DFT results

Ca$_3$SSe$_2$ (P$\bar{6}$m2), (11$\bar{2}$0) facet, 8.2 Å film | revPBE+D3(BJ) | conduction band minimum below the vacuum level: 2.32 eV